DFT results

r²SCAN predicts that H at the O position (H_O) (site 2 of 2) in a sheet of dichlorodioxomolybdenum(VI) (MoO2Cl2) (substituted fraction x = 1/8) has a conduction band minimum below the vacuum level of 6.07 eV.

PBEsol predicts that the (100) surface of YSc4N5 (space group I4/m) (10.8 Å film) has a conduction band minimum below the vacuum level of 3.31 eV.

LDA predicts that an atomically thin sheet of InGaSeTe (remark: doubtful) has a conduction band minimum below the vacuum level of 5.17 eV.

PBEsol predicts that Hf2N2O(010) surface (space group P2_1/m, #11) (3.4 Å thick layer) has a conduction band minimum below the vacuum level of 2.84 eV.

HSE06 gives Cd5SSe2Te2(010) surface (space group Cm, #8) (4.4 Å thick layer) a conduction band minimum below the vacuum level of 3.35 eV.

r²SCAN gives a neutral Se-site vacancy (V_Se) (next to 1 Ga and 3 Rh) in a sheet of RhGaSe3 (calculated in a cell of 20 atoms) (remark: doubtful) a conduction band minimum below the vacuum level of 4.53 eV.

HSE12 gives Mg2Cd3SeTe4(11-20) surface (space group R3m, #160) (4.5 Å thick layer) a conduction band minimum below the vacuum level of 3.03 eV.

PBEsol gives Cs6AlSb3(010) surface (space group P2_1/m, #11) (12.9 Å thick layer) a conduction band minimum below the vacuum level of 1.85 eV.

r²SCAN predicts that CsTiO6I(11-20) surface (space group P312, #149) (5.2 Å thick layer) has a conduction band minimum below the vacuum level of 4.32 eV.

PBEsol gives LuAgTe2(100) surface (space group P-42_1m, #113) (13.7 Å thick layer) a conduction band minimum below the vacuum level of 4.56 eV.

HSE06 predicts that perovskite EuCrO3(001) surface (8.0 Å thick layer) (remark: not the ground state; doubtful: a label or description may not fit the structure that was computed) has a conduction band minimum below the vacuum level of 4.72 eV.

PBEsol predicts that the (010) surface of Hg2Zn3Se3Te2 (space group Cm) (6.3 Å film) has a conduction band minimum below the vacuum level of 4.04 eV.

r2SCAN+D3(BJ) predicts that a sheet of PtSSe (space group Cm) (2 layers) (remark: doubtful) has a conduction band minimum below the vacuum level of 4.82 eV.

sX-LDA predicts that a slab cut parallel to the (11-20) plane of KIrS2 (~11 Å thick, indexed on the ordered crystal's axes, outermost K replaced by Cs) has a conduction band minimum below the vacuum level of 2.28 eV.

r²SCAN gives CdSn3Te4(110) surface (space group P4/mmm, #123) (6.2 Å thick layer) a conduction band minimum below the vacuum level of 4.13 eV.

r²SCAN gives Rb3K2AgSb2(11-20) surface (space group R-3m, #166) (9.1 Å thick layer) a conduction band minimum below the vacuum level of 2.41 eV.